crystal & symmetry & case & method & remark & result \\
\hline
Al$_7$PtTi$_4$ & Pmmm & neutral point defect V$_\text{Ti}$ (next to 10 Al and 2 Ti), 24-atom host supercell & DFT (PBE) & - & mean outward displacement of first-shell atoms from the defect site -0.011 Å; largest host-atom relaxation distance 0.138 Å \\
As$_2$Cd$_2$Eu & P$\bar{3}$m1 & - & DFT (PBE) & doubtful & electronic density of states near the Fermi level (within about 0.2 eV) 0.283 states/eV per atom; spin polarization near E$_F$ 85.02 % \\